K3BaH5 (P-3m1), neutral H vacancy by DFT (r2SCAN) => energy of a vacancy of the most electronegative element 0.99 eV, change of the net moment by a vacancy 1 μB